r²SCAN+U predicts that Mn2NaO3 (space group #162) (remark: the magnetic order is undecided) has a net moment of 0.67 μB per atom.